DFT-PBEsol gives Ag2Co2In3Sb3 in P3m1, trigonal (uniaxial strain ∥ [1-100]: -3.6%) a density of states within about 0.2 eV of the Fermi level of 0.537 states/eV per atom and a uniaxial stress, positive in tension of -2.238 GPa.